At the rev-vdW-DF2 level, orthorhombic ScSi (scandium silicide) (space group Pnma) (remark: doubtful: it includes the strain energy of another functional's geometry) shows a ΔH_f of -0.84 eV/atom.